Simulation summary

Q: What does LAK give for tetragonal Pd-Pt-Sn compound Pd2PtSn (P4/mmm, #123)?
A: The average DOS within approximately ±0.2 eV of the Fermi level is 0.268 states/eV per atom and the mean Fermi velocity ⟨vF⟩ is 2.579 10⁵ m/s.

Q: What does DFT-HSE06 give for tetragonal Ta-Nb-Cu-Al compound TaNbCu3Al3 (P4mm, #99)?
A: The C33 is 199.6 GPa, the C44 is 71.52 GPa, the Poisson's ratio from the Hill-averaged bulk and shear moduli is 0.294, the polycrystalline P-wave velocity is 5.498 km/s, the polycrystalline shear wave velocity is 2.967 km/s and the Debye characteristic temperature from elastic data is 401.8 K.